With r²SCAN+rVV10, we obtain for HfO2 with the antipolar Pbca structure (-1% biaxial strain relative to the polar phase's (101) plane, lowest-energy orientation for this phase) an effective CN of Hf of 6.9, a mean interatomic distance from Hf to its bonded neighbors of 2.129 Å, an effective CN of O of 3.5 and a mean interatomic distance from O to its bonded neighbors of 2.127 Å.